DFT results

Hf8B5C3 in I4/mmm; GGA-PBEsol (remark: doubtful); mixing enthalpy with respect to Fm-3m HfC and Fm-3m HfB: 18.99 meV per atom